Computed values

crystal	symmetry	case	functional	remark	reduction in lattice thermal conductivity at 300 K [%]	increase in inverse thermal conductivity at 300 K [m K/kW]
3C-SiC	F-43m	P on Si's site, charge +1, no free-carrier scattering, 1e20 defects/cm³	r2SCAN + T-matrix and Boltzmann transport	this method missed its lab check on dopants that give free carriers; the defect's scattering is probably a little low	4.5	0.093